{"compound": "CuSbPCl", "space_group": "P3m1, no. 156", "system": "-2.25% biaxial (0001) strain at constant perpendicular cell length", "method": "PBE+D3(BJ)", "mean distance to the nearest neighbour [Å]": 2.512, "shortest distance from Sb to its first shell of neighbours [Å]": 2.612, "longest distance from Sb to its first shell of neighbours [Å]": 2.850}